Calculated properties

Q: What does r2SCAN+rVV10 on r2SCAN geometries give for one impact of a neutral 15 eV Ar atom on Cl/Si(100) at a coverage of 10.2 atoms/nm² (starting from the clean p(2×2) buckled-dimer surface) (0° incidence (along the normal), aimed 0.1 Å from the top Si atom, passing an Cl 1.0 Å above the top at 1.85 Å and an Si at the top at 0.10 Å, slab temperature 0 K) (remark: not checked against measurements; one trajectory, not a mean)?
A: The E(relaxed slab) + E(departed species at rest) − E(initial slab) − E(free projectile) is 2.85 eV.